* surface reaction CH3CCHC_ads → CH2CCHC_ads + H_ads on single-crystal Ru(10-11): r2SCAN+rVV10//rev-vdW-DF2 (remark: not checked against measurements) ΔE_rxn (species adsorbed separately) -0.31 eV
* Si2H6(a) → SiH3SiH2(a) + H(a) on the Mo(110) surface with a preadsorbed oxygen density of 10.7 atoms/nm², 1.12 nm² cell: optB88-vdW//rev-vdW-DF2 (remark: not checked against measurements; the layer rearranges into a higher form than its reference, and a lower one may exist; an adsorbate has partly split; an adsorbed state may be short-lived; it may split as it lands; the layer rearranges into a lower form than its reference; the layer has a lower arrangement that the search missed) ΔE_rxn (species adsorbed separately) -0.92 eV